[PBEsol on r2SCAN geometries] Ni₂Si [No. 62], La(Si) defect, rich limits from the elemental reference phases or the onset of spontaneous vacancy formation, neglecting secondary compound phases (remark: not checked against measurements): La impurity formation energy in the Ni-rich limit, referenced to bulk La = 1.76 eV, La impurity formation energy in the Si-rich limit, referenced to bulk La = 3.64 eV
[RPBE on r2SCAN geometries] Ta₂AlC [No. 194], Pt(Ta) defect (remark: not checked against measurements): Pt impurity formation energy, referenced to bulk Pt and bulk Ta = 1.67 eV
[RPBE on r2SCAN geometries] W₂C [No. 162], Be(W) defect (remark: not checked against measurements): Be impurity formation energy, referenced to bulk Be and bulk W = 0.72 eV
[optB86b-vdW on r2SCAN geometries] Ti₂CN [No. 141], Mn(Ti) defect, atomically ordered alloy (remark: not checked against measurements): Mn impurity formation energy, referenced to bulk Mn and bulk Ti = 3.28 eV
[PBEsol on rescaled r2SCAN geometries] HfN [No. 225], bromine trapped by the nitrogen vacancy, Br coordinated by 6 Hf and 12 N, vacancy formation energy included, Br referenced to Br₂ gas and removed N to elemental N (remark: not checked against measurements): solution energy without ZPE correction = 7.27 eV, solution energy with zero-point vibrational energy (ZPVE) evaluated at the r2SCAN level = 7.31 eV
[HSE06 on r2SCAN geometries] an extra Ru atom in amorphous SiBCN with 8% H, charge 0, mean over cells' lowest sites (remark: not checked against measurements; the glass is a bond-switching model; the guest binds to a flaw of the glass in some cells; the glass settled further in some cells): solution energy relative to a free Ru atom = -4.35 eV
[r²SCAN] RuTi [No. 221], Ni(Ru) defect (remark: not checked against measurements): Ni impurity formation energy, referenced to bulk Ni and bulk Ru = 1.18 eV
[r²SCAN] ScAl [No. 221], Re(Sc) defect, rich limits from the elemental reference phases or the onset of spontaneous vacancy formation, neglecting secondary compound phases (remark: not checked against measurements): Re impurity formation energy in the Sc-rich limit, referenced to bulk Re = 1.77 eV, Re impurity formation energy in the Al-rich limit, referenced to bulk Re = 0.79 eV
[r²SCAN] RuSi [Pm-3m], interstitial W (remark: not checked against measurements; it pushes an atom of Si off its site): dissolution energy of W, referenced to bulk W = 8.40 eV
[r2SCAN+rVV10 on rescaled r2SCAN geometries] Mo₃Al [No. 223], Cᵢ defect, energetically preferred site, C with 4 Mo and 2 Al neighbors, CH₄ as the C source, H₂ released (remark: not checked against measurements): solution energy without ZPE correction = 3.83 eV, solution energy with zero-point vibrational energy (ZPVE) evaluated at the r2SCAN level = 3.27 eV
[PBEsol on r2SCAN geometries] added In atom in a-NbN, starting positions at the largest voids, after relaxation, mean over sites (remark: not checked against measurements; a learned potential made the glass; an estimate, as the glass settled further at some sites; the glass settled further at some sites): dissolution energy relative to bulk In = 1.35 eV
[r²SCAN] added Sb atom in a-La₂O₃, charge state q = -1, electron chemical potential at midgap, average over the cells' most stable sites (remark: not checked against measurements; a learned potential made the glass; the glass settled further in some cells): dissolution energy relative to bulk Sb = 0.96 eV, solution energy relative to a free Sb atom = -1.58 eV
[PBEsol on r2SCAN geometries] Pd₂Si [No. 189], Ge(Pd) defect, most stable of the symmetry-inequivalent sites (remark: not checked against measurements): Ge impurity formation energy, referenced to bulk Ge and bulk Pd = 1.71 eV
[PBEsol on rescaled r2SCAN geometries] TaN [P-62m], interstitial S, most stable site, S taken from S2 gas (remark: not checked against measurements; the small cell strains the interstitial, raising its energy): solution energy without ZPE correction = 3.52 eV, solution energy with zero-point vibrational energy (ZPVE) evaluated at the r2SCAN level = 3.59 eV
[RPBE on r2SCAN geometries] TaC [Fm-3m], Sn on C's site (remark: not checked against measurements): dissolution energy of Sn with bulk Sn and diamond as reference states = 8.47 eV
[PBEsol on r2SCAN geometries] WN [No. 221], Ta(W) defect (remark: not checked against measurements): Ta impurity formation energy, referenced to bulk Ta and bulk W = -0.95 eV
[r²SCAN] WC [No. 187], Ti(W) defect (remark: not checked against measurements; may not be converged with the cell's size): Ti impurity formation energy, referenced to bulk Ti and bulk W = 0.11 eV
[r2SCAN+rVV10 on rescaled r2SCAN geometries] WSi₂ [No. 139], Clᵢ defect, energetically preferred site, Cl with 2 W and 6 Si neighbors, HCl as the Cl source, H₂ released (remark: not checked against measurements): solution energy without ZPE correction = 9.73 eV, solution energy with zero-point vibrational energy (ZPVE) evaluated at the r2SCAN level = 9.75 eV
[r²SCAN] HfB₂ [No. 191], fluorine trapped by the hafnium vacancy, F with 6 B and 2 Hf neighbors, incl. vacancy formation, μ_F from HF with H₂ released, μ_Hf from pure Hf (remark: not checked against measurements): solution energy without ZPE correction = 7.56 eV, ZPE-corrected solution energy = 7.50 eV
[optB86b-vdW on r2SCAN geometries] TiTaN₂ [No. 141], In(N) defect, atomically ordered alloy (remark: not checked against measurements): heat of solution of indium (references: bulk In, N₂) = 10.80 eV
[r²SCAN] an extra Co atom in hydrogenated amorphous silicon carbonitride (SiCN:H) with 21% H, charge +1, Fermi level at mid-gap, mean over cells' lowest sites (remark: not checked against measurements; the glass is a bond-switching model; the guest binds to a flaw of the glass in some cells; the glass settled further in some cells): dissolution energy relative to bulk Co = 0.89 eV, solution energy relative to a free Co atom = -3.74 eV
[r²SCAN] IrSi [No. 62], Pd(Si) defect (remark: not checked against measurements): Pd impurity formation energy, referenced to bulk Pd and bulk Si = 3.06 eV
[PBEsol on rescaled r2SCAN geometries] ZrSi2 [Cmcm], P trapped at a vacancy of Si, the lowest of the inequivalent Si sites, P next to 2 Si and 6 Zr, including the vacancy's formation, P taken from PH3 with release of H2, removed Si referred to the pure element (remark: not checked against measurements): solution energy without ZPE correction = -0.09 eV, solution energy with zero-point vibrational energy (ZPVE) evaluated at the r2SCAN level = -0.27 eV
[r²SCAN] OsAl [Pm-3m], Ga on Os's site (remark: not checked against measurements): Ga impurity formation energy, referenced to bulk Ga and bulk Os = 0.37 eV
[r²SCAN] TiC [Fm-3m], He trapped at a vacancy of Ti, He next to 5 Ti and 14 C, host C displaced off the lattice sites, including the vacancy's formation, He taken from He gas, removed Ti referred to the pure element (remark: not checked against measurements): solution energy without ZPE correction = 8.15 eV, ZPE-corrected solution energy = 8.20 eV
[PBEsol on rescaled r2SCAN geometries] TaSi2 [P6222], H trapped at a vacancy of Ta, H next to 2 Si and 1 Ta, including the vacancy's formation, H taken from H2 gas, removed Ta referred to the pure element (remark: not checked against measurements): solution energy without ZPE correction = 3.55 eV, solution energy with zero-point vibrational energy (ZPVE) evaluated at the r2SCAN level = 3.60 eV
[r²SCAN] AuAl2 [Fm-3m], Bi on Al's site (remark: not checked against measurements): Bi impurity formation energy, referenced to bulk Bi and bulk Al = 1.99 eV
[optB86b-vdW on r2SCAN geometries] ZrB2 [P6/mmm], Mg on Zr's site (remark: not checked against measurements; may not be converged with the cell's size): Mg impurity formation energy, referenced to bulk Mg and bulk Zr = 2.79 eV
[optB86b-vdW on r2SCAN geometries] HfC [Fm-3m], Li on Hf's site (remark: not checked against measurements): Li impurity formation energy, referenced to bulk Li and bulk Hf = 6.11 eV
[r2SCAN+rVV10 on r2SCAN geometries] interstitial Ru atom in amorphous hydrogenated silicon carbonitride, a-SiCN:H, containing 21 at.% H, charge state q = -1, electron chemical potential at midgap, average over the cells' most stable sites (remark: not checked against measurements; the glass is a bond-switching model; the guest binds to a flaw of the glass in some cells; the glass settled further in some cells): dissolution energy relative to bulk Ru = 0.17 eV
[optB86b-vdW on r2SCAN geometries] Nb₂N [No. 162], Sb(N) defect, most stable of the symmetry-inequivalent sites (remark: not checked against measurements): heat of solution of antimony (references: bulk Sb, N₂) = 8.86 eV
[PBE0-D3(BJ) on r2SCAN+rVV10 geometries] amorphous-phase CaMgSi₂O₆, one He atom, lowest-energy solute site in one amorphous cell, centred 2.6 Å from the nearest atom of the solute-free host, minimum solute–host separation r(He–O) = 2.63 Å (remark: not checked against measurements; a learned potential made the glass): E(host + dissolved gas) − E(host) − E(free gas) = 0.10 eV